Formula & Symmetry & System & Method & Remark & Result \\
\hline
indium gallium oxide (amorphous, 2 In per 1 Ga) & - & Ga atom (bonded to 4 O; 3.98 Å from the defect) at an O vacancy (charge 0; the missing O was bonded to 4 In; nearest metals In at 1.7 Å, In at 1.9 Å, In at 2.3 Å, In at 2.4 Å and Ga at 3.5 Å) & DFT-r2SCAN & not checked against measurements; a learned potential made the glass; it may ionize in a larger cell; with the core hole its sign may differ & ΔE_B(Ga 1s, initial state) with respect to the pristine-film Ga average -0.21 eV; initial-state ΔBE(Ga 1s) vs. the same atom without the defect 0.28 eV \\
gaseous SeCl(OSiMe3) & - & name: chloro(trimethylsiloxo)selenium & binary-encounter-Bethe (BEB) theory on Hartree-Fock orbitals with an ωB97M-V threshold & not checked against measurements & peak position of the electron-impact ionization cross section 72 eV \\
gas-phase dissociation V(NMe2)4⁺ → V(NMe2)3 + NMe2⁺ (rearranged) & - & - & ωB97M-V//ωB97X-D3(BJ) & not checked against measurements & energy of dissociation at 0 K 2.52 eV \\
α-cristobalite SiO2(101) with 4.9 single silanols per nm² & - & band of the bend of OH bonded to Si (mixed with the Si-O stretch of OH bonded to Si; the higher in wavenumber of 2 such; 2 modes per cell) at the reacting site after the step Hf-O-H* + HfCl4 → Hf-O-HfCl3* + HCl (earlier: HfCl4 binds at O-H and loses Cl as HCl, then H2O replaces the grafted group's Cl with OH, releasing HCl (three times)), 1.6 nm² cell & DFT-PBEsol & not checked against measurements; the product may have lower forms; rough, from few k-points & absolute IR intensity A per cell (E ∥ surface, both directions summed) 360 km/mol \\
B1 MgO & - & aluminum at the magnesium position complexed with scandium at the magnesium position, charge +1, spin 1/2, about C2v symmetry & DFT-HSE06 & - & net unpaired spin on all aluminum atoms combined 0.01 electrons; net unpaired spin on all magnesium atoms combined 0.10 electrons; net unpaired spin on all oxygen atoms combined 0.20 electrons; net unpaired spin on all scandium atoms combined 0.68 electrons \\
Zn2SnO4 (P4122) with Ti at 1.5×10²¹ cm⁻³ on 6.25% of Zn sites & - & periodic array of neutral dopants, site beside 6 O, at the undoped r2SCAN lattice, site symmetry 2, no spin-orbit coupling & TASK on r²SCAN geometries & not checked against measurements & average energy above E_V of the second-lowest majority-spin Ti d-derived level in the CB 4.30 eV; bottom of the second-lowest Ti d level in the conduction band in the majority-spin channel, referenced to the valence band maximum 4.19 eV; E_top(second-lowest Ti d level, majority spin, in CB) − E_VBM 4.34 eV; filling fraction of the second-lowest Ti d level in the conduction band for the majority spin 20 %; second-lowest majority-spin Ti d conduction-band level weight on Ti 75 % \\
hexagonal Pd2Si & P-62m & bismuth at the silicon position, the lowest of the inequivalent sites, rich limits set by the pure elements or spontaneous vacancies, ignoring other compounds & RPBE on r²SCAN geometries & not checked against measurements & solution energy of Bi under Pd-rich conditions, relative to bulk Bi -0.36 eV; solution energy of Bi under Si-rich conditions, relative to bulk Bi 1.63 eV \\
β-Si3N4(10-10) (4.5 NH2/nm², 4.5 NH/nm²) & - & surface N atom (bonded to 2 H and Si, and to Si of the adsorbate; donating an H bond to N; level with the adsorbate-free surface's top heavy atom; one of 2 alike) beside intact adsorbed SiCl4, coverage 0.76 per nm² & PBEsol ΔSCF on r²SCAN+rVV10 geometries & its lab check passed, but had no case like this & N 1s binding energy (referenced to the vacuum level of the adsorbate-free surface, calibrated to one measured line) 403.32 eV; ΔBE(N 1s) vs. the substrate peak 1.84 eV \\